Calculated properties

We ran detailed balance with unit sticking on rev-vdW-DF2 on MoF$_3$/Mo(111) (remark: this method missed its lab check on binding energies) and found that its log10 of the desorption rate constant in s⁻¹ (200 °C) is -46.6, its log10 of the desorption rate constant in s⁻¹ (300 °C) is -35.3 and its log10 of the desorption rate constant in s⁻¹ (400 °C) is -27.4.

When PhEt adsorbed on Ru(10-11) (PhEt: ethylbenzene) is calculated with detailed balance with unit sticking on rev-vdW-DF2 (remark: this method missed its lab check on binding energies), the log10 of the desorption rate constant in s⁻¹ (200 °C) is -11.5, the log10 of the desorption rate constant in s⁻¹ (300 °C) is -6.2 and the log10 of the desorption rate constant in s⁻¹ (400 °C) is -2.5.

When MoF$_3$ on the Mo/Si-terminated (110) surface of tetragonal MoSi$_2$ is calculated with detailed balance with unit sticking on r2SCAN+rVV10//rev-vdW-DF2 (remark: the same calculation in rev-vdW-DF2 missed its lab check on binding energies), the log10 of the desorption rate constant in s⁻¹ (200 °C) is -25.1, the log10 of the desorption rate constant in s⁻¹ (300 °C) is -17.6 and the log10 of the desorption rate constant in s⁻¹ (400 °C) is -12.4.